Computed values

Task: estimate the r2SCAN result for PbBeGeO4 (Cm).
Answer: average QTAIM atomic volume of Pb 23.1 Å3, average QTAIM atomic volume of Be 1.4 Å3, average QTAIM atomic volume of Ge 7.8 Å3 and average QTAIM atomic volume of O 15.4 Å3

Task: estimate the r2SCAN result for Ir2ZnIn2 (C2/c).
Answer: V_zz at the Zn nucleus -11.3 ×10²¹ V/m², quadrupole asymmetry parameter for zinc 0.29, magnitude of C_Q(Zn) 33.2 MHz, highest nuclear quadrupole resonance frequency of zinc 9.80 MHz, V_zz at the In nucleus 14.8 ×10²¹ V/m² and quadrupole asymmetry parameter for indium 0.51

Q: What does r2SCAN give for Cr3CN (Cmcm)?
A: The stiffness matrix element C11 is 372 GPa, the stiffness matrix element C12 is 93.9 GPa, the stiffness matrix element C13 is 104 GPa, the stiffness matrix element C22 is 343 GPa, the stiffness matrix element C23 is 101 GPa and the stiffness matrix element C33 is 308 GPa.

Task: estimate the r2SCAN result for ZrNbMo2 (P4/mmm).
Answer: magnitude of C_Q(Nb) 6.28 MHz, highest nuclear quadrupole resonance frequency of niobium 1.05 MHz, V_zz at the Mo nucleus 0.96 ×10²¹ V/m², quadrupole asymmetry parameter for molybdenum 0.00, magnitude of C_Q(Mo) 0.511 MHz and highest nuclear quadrupole resonance frequency of molybdenum 0.153 MHz

Q: What does r2SCAN give for TaMo2Fe9 (R-3m)?
A: The bare plasma frequency ω_pl is 2.71 eV, the rms electron group velocity at E_F is 2.12 ×10⁵ m/s, the ρ_0 × λ is 15.8 ×10⁻¹⁶ Ω m² and the charge-current spin polarization P_j is 20 %.

Task: estimate the r2SCAN result for CrMnCo2 (I4/mmm).
Answer: bare plasma frequency ω_pl 3.06 eV, rms electron group velocity at E_F 2.45 ×10⁵ m/s, ρ_0 × λ 14.2 ×10⁻¹⁶ Ω m², ω_p,min 1.44 eV, largest intraband plasma frequency 3.60 eV and ρλ product along the best axis 10.4 ×10⁻¹⁶ Ω m²

Task: estimate the r²SCAN+rVV10 shifted to the HSE06 gap result for CsCmTe4 (P4/nbm).
Answer: theoretical absorption onset energy minus bandgap 0.84 eV, photon energy at which the direct absorption coefficient reaches 10 μm⁻¹ 1.84 eV, α_direct at λ = 589 nm 19 per μm and photovoltaic efficiency limit of a 0.5 μm film from direct optical transitions 13.4 %

Task: estimate the r2SCAN result for Sr2Co2P2N (C2/m).
Answer: magnitude of C_Q(N) 0.397 MHz and highest nuclear quadrupole resonance frequency of nitrogen 0.392 MHz

Task: estimate the r2SCAN result for Y(CN2)F (P21/m).
Answer: V_zz at the Y nucleus 7.11 ×10²¹ V/m², quadrupole asymmetry parameter for yttrium 0.50, V_zz at the C nucleus -4.20 ×10²¹ V/m², quadrupole asymmetry parameter for carbon 0.19, V_zz at the F nucleus -3.45 ×10²¹ V/m² and quadrupole asymmetry parameter for fluorine 0.43

Task: estimate the HSE06 result for AuGaO2 (R-3m).
Answer: theoretical min. direct gap 2.97 eV, theoretical band-gap energy (incl. SOC) 0.95 eV and theoretical SOC-corrected minimum direct gap 2.69 eV

Task: estimate the r2SCAN result for Cu3AuZn2 (C2/c).
Answer: imaginary part of the interband dielectric function at 0.5 eV 83, imaginary part of the interband dielectric function at 0.75 eV 35, imaginary part of the interband dielectric function at 1 eV 20, imaginary part of the interband dielectric function at 1.25 eV 12, imaginary part of the interband dielectric function at 1.5 eV 7.5 and imaginary part of the interband dielectric function at 2 eV 5.9

Q: What does r2SCAN give for TlAcUO6 (P-31c)?
A: The average QTAIM atomic volume of Tl is 16.0 Å3, the average QTAIM atomic volume of Ac is 23.3 Å3, the average QTAIM atomic volume of U is 14.2 Å3 and the average QTAIM atomic volume of O is 16.3 Å3.

Task: estimate the r2SCAN result for AgZn3 (Cmcm).
Answer: unscreened plasma energy of the conduction electrons 8.61 eV, smallest principal Drude plasma energy ħω_p 8.34 eV, first (lowest) plasmon energy 11.28 eV, plasmonic quality factor −ε_1/ε_2 at 633 nm 0.09, absorptance averaged over the solar spectrum in the opaque limit 23 % and visible transmittance T_vis at a film thickness of 10 nm 12 %

Task: estimate the r²SCAN+rVV10 result for ordered TiSe0.5S1.5 (Pm).
Answer: volume per atom 20 Å3/atom

Q: What does r2SCAN give for Mg5Ru (C2/m)?
A: The K_0 is 53 GPa.

Task: estimate the r2SCAN result for Y3PdGe3 (C2/m).
Answer: volume per atom 21 Å3/atom

Q: What does r2SCAN give for ordered Hf0.75Zr0.25N (P63/mmc)?
A: The Hf 5d PDOS at E_F (states/eV/Hf atom) is 0.36, the Zr 4d PDOS at E_F (states/eV/Zr atom) is 0.21 and the N 2p PDOS at E_F (states/eV/N atom) is 0.073.

Task: estimate the r2SCAN result for AgBi2IrO8 (Cmmm).
Answer: K_0 132 GPa

Q: What does r2SCAN give for Nb4AlSnC2 (P-6m2)?
A: The V_zz at the Al nucleus is -4.30 ×10²¹ V/m², the quadrupole asymmetry parameter for aluminum is 0.00, the magnitude of C_Q(Al) is 15.3 MHz, the highest nuclear quadrupole resonance frequency of aluminum is 4.58 MHz, the V_zz at the Sn nucleus is -25.7 ×10²¹ V/m² and the quadrupole asymmetry parameter for tin is 0.00.

Task: estimate the r2SCAN result for K2Zn3(SeO3)4 (C2/c).
Answer: per-atom electron population of the occupied O(2p) states 5.0 and centre of gravity of the occupied O 2p states with respect to the top of the valence band -2.62 eV

Task: estimate the r2SCAN result for Ti2NiB2 (Cmmm).
Answer: volume per atom 10 Å3/atom

Q: What does r2SCAN give for ordered Ta0.8Nb0.2 (I4/m)?
A: The R(450 nm) is 44 %, the R(550 nm) is 38 %, the R(633 nm) is 52 % and the R(650 nm) is 58 %.

Q: What does r2SCAN give for Sc2MgRh4Al (P4/mmm) (remark: metallic, and in good metals electrons carry most of the heat)?
A: The K/μ is 2.06, the longitudinal sound velocity v_L is 5.87 km s⁻¹, the shear sound velocity is 3.19 km s⁻¹, the mean sound velocity v_m is 3.56 km s⁻¹, the Debye temperature is 427 K and the minimum lattice thermal conductivity is 1.1 W m⁻¹ K⁻¹.

Q: What does r2SCAN give for CaSc5S6 (C2/m)?
A: The average QTAIM atomic volume of Ca is 12.0 Å3, the average QTAIM atomic volume of Sc is 10.9 Å3 and the average QTAIM atomic volume of S is 25.6 Å3.